compound  case  functional  remark  result
clean Ru(0001) surface  reaction HfCp(NMe2)3 → Hf(C5H5)(NMe2)2* + NMe2* (HfCp(NMe2)3 = (cyclopentadienyl)tris(dimethylamido)hafnium) at a full inhibitor layer of acetylacetone (enol) (bound by Hacac → C5H7O2* + ½ H2; 2.5 per nm²), less one molecule per cell,, in-plane cell area 1.57 nm²  r2SCAN+rVV10  not checked against measurements  ΔE, separated reactants → adsorbed products 0.10 eV
*HCOOH + *Cl → *HCOO + *HCl on Mo(110)  -  rev-vdW-DF2  not checked against measurements  energy change of the surface reaction, each species adsorbed on its own 1.35 eV